Within DFT (PBEsol), K-doped perovskite SrZrO3 with 1 V_O (2 K_Sr per 8 f.u.) (unstressed, most stable arrangement identified, Pm space group) (remark: not checked against measurements) is found to have a calculated band gap of 2.9 eV.